{"compound": "Hf₂Ge", "space_group": "I4/mcm", "system": "ε_biax = +0.8% in the (110) plane", "method": "PBEsol", "energy relative to the unstrained cell [meV/atom]": 2.101, "mean in-plane stress, positive in tension [GPa]": 2.240}
{"compound": "TaAsSe", "space_group": "P4/nmm", "method": "mBEEF", "formation energy [eV per atom]": -0.13}
{"compound": "BeTe", "space_group": "F-43m", "system": "+2.4% uniaxial strain along [110]", "method": "LDA", "hole mass (harmonic mean over directions) [m_e]": 0.276, "energy relative to the unstrained cell [meV/atom]": 3.859, "uniaxial stress, positive in tension [GPa]": 2.461}
{"compound": "MgCd₂S₂Se", "space_group": "I4mm", "method": "LDA", "remark": "doubtful: it includes the strain energy of another functional's geometry", "formation energy [eV per atom]": -0.89}
{"compound": "Sc₂MnRh₃", "space_group": "Cmmm", "method": "PET-OMat-S (machine-learned potential)", "formation energy [eV per atom]": -0.74}
{"compound": "FePd₃Ni₄", "space_group": "Immm", "method": "PBEsol+DMFT", "largest lasting moment of a d shell in the paramagnet [μB]": 2.883, "largest instantaneous moment of a d shell [μB]": 3.006}
{"compound": "BaHSI", "space_group": "P63mc", "method": "LDA", "bulk modulus [GPa]": 23}
{"compound": "B₄NP₂As", "space_group": "Pmm2", "method": "r²SCAN0", "calculated band gap [eV]": 1.89}
{"compound": "Co₇Ir", "space_group": "P4/mmm", "method": "HSE06", "remark": "doubtful: the cell isn't fully relaxed", "magnetic moment [μB per atom]": 1.96}
{"compound": "CClN", "space_group": "Pmmn", "system": "at 1.5 GPa", "method": "r²SCAN+D3(BJ)", "calculated smallest direct gap [eV]": 6.251}
{"compound": "V2Se5", "space_group": "Pmmn", "method": "HSE06+D3(BJ)", "formation energy [eV per atom]": -0.26}
{"compound": "Mg2Si2SbPAs2", "space_group": "C2", "method": "PBEsol", "calculated smallest direct gap [eV]": 0.839}
{"compound": "orthorhombic trichromium dicarbide", "system": "at 4.5 GPa", "method": "r2SCAN", "longest distance from Cr to its first shell of neighbours [Å]": 2.096, "change in volume [%]": -1.298}
{"compound": "MgCu₂SiSSe₃", "space_group": "Cm", "method": "HSE06", "electron effective mass [electron masses]": 0.20}
{"compound": "SnS2", "space_group": "P21/c", "method": "r2SCAN", "electron effective mass [electron masses]": 0.34}
{"compound": "ZrVMoN3", "space_group": "I4mm", "method": "MACE-MPA-0 (machine-learned potential)", "volume [Å³ per atom]": 10.8}